DFT results

formula & case & theory & O–C bond length [Å] & O–Si bond length [Å] & Δz above the uppermost heavy atom of the adsorbate-free surface [Å] \\
\hline
adsorbate-free Cu (111) facet & O atom (bonded to C and Si; one of 3 alike) of intact adsorbed Si(OEt)4, at a coverage of 0.67/nm² & r2SCAN+rVV10 & 1.45 & 1.63 & 2.5 \\